DFT results

r2SCAN meta-GGA gives the Hf_Al–S_N complex in AlN (global-minimum configuration found for each charge state) (remark: not checked against measurements) an Ω_rel at q = 0 of 21.2 Å^3, a rate of change of formation energy with (001) in-plane biaxial tensile strain at charge 0 of -434 meV/% and a strain coefficient of the formation energy for uniaxial stress along [100], tension positive, charge state q = 0 of -155 meV/%. r2SCAN meta-GGA gives the As_N–Cd_Ga complex in GaN (global-minimum configuration found for each charge state) (remark: the pair may not be bound; not checked against measurements) a relaxation volume for q = -1, E_F at the VBM of 25.1 Å^3, a relaxation volume (charge state -1, electron reservoir at the CBM) of 19.4 Å^3, a linear strain dependence of the formation energy under in-plane biaxial tension on (001), defect charge -1, Fermi level pinned at the valence band edge of -488 meV/% and a formation energy strain slope, uniaxial tension ∥ [100], q = -1, E_F − E_VBM = 0 of -165 meV/%. r2SCAN meta-GGA gives the P_Si–Cᵢ complex in 4H-CSi (global-minimum configuration found for each charge state) (remark: the spin is unsure; not checked against measurements) a relaxation volume for q = +1, E_F at the VBM of 10.8 Å^3, a relaxation volume (charge state +1, electron reservoir at the CBM) of 11.2 Å^3, a linear strain dependence of the formation energy under in-plane biaxial tension on (001), defect charge +1, Fermi level pinned at the valence band edge of -287 meV/%, a dE_f/dε for uniaxial stress ∥ [100] (ε > 0 in tension, q = +1, E_F = E_VBM, min. over orientations) of -159 meV/% and a max. dE_f/dε over orientations (uniaxial stress ∥ [100], tensile ε > 0, q = +1, E_F = E_VBM) of -27 meV/%. DD-r²SCAN gives Irᵢ in α-Al₂O₃ (global-minimum configuration found for each charge state) (remark: not checked against measurements) a relaxation volume for q = +2, E_F at the VBM of 18.4 Å^3 and a relaxation volume (charge state +2, electron reservoir at the CBM) of 34.5 Å^3. HSE06 hybrid DFT gives F on O's site next to Y on Ge's site in alpha-quartz GeO2 (P3121) (in its lowest form at each charge) (remark: not checked against measurements) a relaxation volume for q = -2, E_F at the VBM of 27.3 Å^3, a relaxation volume (charge state -2, electron reservoir at the CBM) of 9.3 Å^3, a linear strain dependence of the formation energy under in-plane biaxial tension on (001), defect charge -2, Fermi level pinned at the valence band edge of -115 meV/%, a dE_f/dε for uniaxial stress ∥ [100] (ε > 0 in tension, q = -2, E_F = E_VBM, min. over orientations) of -79 meV/% and a max. dE_f/dε over orientations (uniaxial stress ∥ [100], tensile ε > 0, q = -2, E_F = E_VBM) of -4 meV/%. DD-r²SCAN gives the N_O–Sn_Ga complex in β-Ga₂O₃ (global-minimum configuration found for each charge state) (remark: not checked against measurements) an Ω_rel at q = 0 of 8.9 Å^3, a rate of change of formation energy with (001) in-plane biaxial tensile strain at charge 0 of -163 meV/% and a strain coefficient of the formation energy for uniaxial stress along [100], tension positive, charge state q = 0 of -44 meV/%. r2SCAN meta-GGA gives vanadium (V, which isn't a vacancy) on Zn's site in wurtzite ZnO (P63mc) (in its lowest form at each charge) (remark: not checked against measurements) a relaxation volume for q = +2, E_F at the VBM of 6.9 Å^3, a relaxation volume (charge state +2, electron reservoir at the CBM) of 10.2 Å^3, a linear strain dependence of the formation energy under in-plane biaxial tension on (001), defect charge +2, Fermi level pinned at the valence band edge of -100 meV/%, a dE_f/dε for uniaxial stress ∥ [100] (ε > 0 in tension, q = +2, E_F = E_VBM, min. over orientations) of -29 meV/% and a max. dE_f/dε over orientations (uniaxial stress ∥ [100], tensile ε > 0, q = +2, E_F = E_VBM) of -20 meV/%.